Within DFT-r2SCAN, the (110) surface plane of cubic GaMn3N (space group Pm-3m) (top layer a half layer of Mn, then MnGaN) is found to have an average surface stress (f_xx + f_yy)/2 (positive in tension) of 0.9 N/m.
Within DFT-r2SCAN, the (110) surface plane of orthorhombic ordered Hf0.25Ti0.75N (space group Cmmm) (top layer a half layer of Ti, then 2 N) is found to have an average surface stress (f_xx + f_yy)/2 (positive in tension) of -1.1 N/m.
Within r2SCAN+rVV10, the (011) surface plane of orthorhombic Au2S4SnSr (space group I222) (top layer a half layer of Sr, then S) is found to have an average surface stress (f_xx + f_yy)/2 (positive in tension) of 0.1 N/m.
Within DFT-r2SCAN, the (001) surface of Y3Ru (space group Pnma) (ending in Ru over Y) is found to have an average surface stress (f_xx + f_yy)/2 (positive in tension) of -0.4 N/m.